1. cubic Cu7V [Fm-3m, No. 225]: PET-OMat-S (machine-learned potential) (remark: without LO-TO splitting) highest Γ-point phonon frequency 270 cm-1
2. Fe6Ni3SiGe2 [Imm2]: hybrid DFT (HSE06) calculated VBM–CBM gap 0.00 eV
3. tetragonal ordered Ga0.8Al0.2Sb [I-4m2, No. 119]: PET-OMAD-S (machine-learned potential) (remark: without LO-TO splitting) highest Γ-point phonon frequency 327 cm-1
4. orthorhombic RhIr3Co2Ta2 [Fmmm, No. 69]: hybrid DFT (HSE06) formation enthalpy -0.49 eV atom⁻¹